Simulation summary

## Ag4AlIn3Te8 [C2]
DFT (PBE) results
ΔE<sub>mix</sub> vs. I-42d AgInTe<sub>2</sub> and I-42d AgAlTe<sub>2</sub>: 2.576 meV/atom